Within DFT-r2SCAN, HfV3C4 (R-3m) is found to have a formation energy of -0.6 eV/atom. Within DFT-PBEsol, Y2PtGa2 (C2/m) is found to have a formation energy of -0.9 eV/atom. ordered Hf0.5Zr1.5Pd (P4mm) was studied in MS-PBEl (remark: doubtful: it includes the strain energy of another functional's geometry), where its formation energy equals -0.5 eV/atom. Within DFT-r2SCAN, BaPb2Br3I3 (P-6) is found to have a formation energy of -1.5 eV/atom. Within DFT-r2SCAN, Cs2H4AsPO8 (C2) is found to have a formation energy of -1.7 eV/atom. Au2SnSb (R-3m) was studied in SOGGA (remark: doubtful: it includes the strain energy of another functional's geometry), where its formation energy equals -0.1 eV/atom. KI2 (C2/m) was studied in DFT-PBEsol, where its formation energy equals -1.2 eV/atom. Within DFT-HSE06, Rh2AsBi (P2_1/c) (remark: doubtful: it includes the strain energy of another functional's geometry) is found to have a formation energy of -0.5 eV/atom. Within SevenNet-l3i5 (machine-learned potential), Eu2Co3RuSi4 (C222) is found to have a formation energy of -0.7 eV/atom. Within DFT-r2SCAN, Sr6GeO8 (Fm-3m) is found to have a formation energy of -2.7 eV/atom. Within DFT-PBEsol, Nb2Mn3Ge (R-3m) is found to have a formation energy of -0.3 eV/atom. CdZn3S3Se (Cm) was studied in PET-OMat-S (machine-learned potential), where its formation energy equals -0.7 eV/atom. Ti2NbPd8 (C2/m) was studied in r2SCAN+D3(BJ)-ATM, where its formation energy equals -0.5 eV/atom. PdAl2 (Fm-3m) was studied in DFT-HSE06 (remark: doubtful: it includes the strain energy of another functional's geometry), where its formation energy equals -0.7 eV/atom. Within DFT-HSE06, Ba2SnSiS6 (C2) is found to have a formation energy of -1.3 eV/atom. KNa2YCl6 (R3) was studied in DFT-HSE06, where its formation energy equals -2.2 eV/atom. Within DFT-PBEsol, IrCo4Ni3 (P3m1) is found to have a formation energy of 0.1 eV/atom. PbSn4S5 (I4) was studied in DFT-r2SCAN, where its formation energy equals -0.5 eV/atom. Within r2SCAN+rVV10, Pb2SeO4F2 (C2/c) is found to have a formation energy of -1.6 eV/atom. Within DFT-r2SCAN, HgGeO3 (R-3c) is found to have a formation energy of -1.1 eV/atom. Rb2TiBr4Cl2 (I4/mmm) was studied in DFT-HSE06, where its formation energy equals -1.8 eV/atom. Within r2SCAN-L, GaBP2 (Cmmm) is found to have a formation energy of -0.2 eV/atom. Within mBEEF, a sheet of ZrICl (C2/m) (1 layer) (remark: doubtful: it includes the strain energy of another functional's geometry) is found to have a formation energy of -1.4 eV/atom. Within PET-MAD-S 1.6 (machine-learned potential), MgTiZn (P4/nmm) is found to have a formation energy of -0.1 eV/atom. TaMo2CN2 (P-6m2) was studied in DFT-HSE06 (remark: doubtful: it includes the strain energy of another functional's geometry), where its formation energy equals -0.6 eV/atom. Ni2VP3 (Pmc21) was studied in DFT-r2SCAN, where its formation energy equals -0.6 eV/atom. Ga2B3N3As2 (Cm) was studied in WC (remark: doubtful: it includes the strain energy of another functional's geometry), where its formation energy equals -0.2 eV/atom. Within DFT-r2SCAN, Hf2ZrC2N (Cm) is found to have a formation energy of -1.5 eV/atom. MgPb3SnS5 (R3m) was studied in DFT-r2SCAN, where its formation energy equals -0.8 eV/atom. Sr3Zn3Si2Ge (R32) was studied in DFT-r2SCAN, where its formation energy equals -0.5 eV/atom. Within PET-OMat-S (machine-learned potential), Ru2PtNiAl4 (R-3m) is found to have a formation energy of -0.8 eV/atom. Within DFT-r2SCAN, Zr2Co2Cu (P4/mbm) is found to have a formation energy of -0.1 eV/atom.